Computed values

According to r²SCAN+DMFT at 600 K, paramagnetic, with an assumed rate for phonons, Ca$_2$NiN$_2$ (space group I4/mmm) (double counting: following, bands: r2scan, kelvin: 600) has a DMFT-calculated specific electrical resistance at 600 K of 248 micro-ohm cm.

According to r²SCAN, the (100) surface of Cd3Sb2O8 (space group C2/m) has a valence band maximum below the vacuum level of 6.6 eV.